Calculated properties

ZrTi2Ga4 (I4/mmm), (101) facet | r²SCAN | surface formation energy 1.54 J/m²
strontium metaphosphate (P21/c) | Boltzmann equation in r²SCAN | relative coherence contribution to the lattice thermal conductivity at 300 K (BTE, r2SCAN) 16.14 % | κL,max/κL,min at 300 K (r2SCAN, BTE) 2.14 | smallest principal value of the lattice thermal conductivity tensor at 300 K from the Boltzmann transport equation with r²SCAN 1.27 W/mK | mean ratio of phonon line width to phonon frequency at 300 K (DFT-BTE, r2SCAN) 2.80 % | orientationally averaged κ_lat at 300 K from r2SCAN 1.82 W/mK
TiV2O4 (Fd-3m) | HSE06 (remark: without scattering by spins) | BTE-calculated a-axis lattice thermal conductivity κL at T = 300 K at the HSE06 level 29.17 W/mK | lattice thermal conductivity along the b axis at 300 K from the Boltzmann transport equation with HSE06 29.17 W/mK | component of the lattice thermal conductivity tensor along c at 300 K (DFT-HSE06, BTE) 29.17 W/mK | average lattice thermal conductivity without isotope scattering at 300 K from the Boltzmann transport equation using HSE06 29.30 W/mK | lattice thermal conductivity along the most conductive direction at 300 K from the Boltzmann transport equation with HSE06 29.17 W/mK
Ir3Ge5 (P21/c) | r²SCAN | magnetization M 0.00 μ_B/atom